Simulation summary

DFT (PBEsol) predicts that Cu6SnPb (Pmm2) has a formation energy per atom of 0.08 eV atom⁻¹.
LAK predicts that SrSnTi2O6 (P4/mmm) (cell parameters taken from SrSnZr2O6) has a theoretical minimum direct band gap of 2.173 eV.